Calculated properties

Crystal & Case & Method & Remark & 7th highest harmonic vibrational wavenumber of the guest in the rigid glass [1/cm] & 8th highest harmonic vibrational wavenumber of the guest in the rigid glass [1/cm] & 9th highest harmonic vibrational wavenumber of the guest in the rigid glass [1/cm] \\
\hline
densified non-crystalline SiO₂ & one CO2 molecule, at rest in the lowest-energy site of one cell, centered 3.02 Å from the nearest atom of the pristine glass, shortest O–O contact 2.68 Å & r2SCAN+rVV10 & the glass is a bond-switching model & 160 & 110 & 100 \\